{"compound": "AlLaGe₂", "space_group": "#63", "method": "r²SCAN", "mean atoms-in-molecules (AIM) basin volume for La [Å^3]": 23.8, "mean atoms-in-molecules (AIM) basin volume for Al [Å^3]": 9.6, "mean atoms-in-molecules (AIM) basin volume for Ge [Å^3]": 28.3}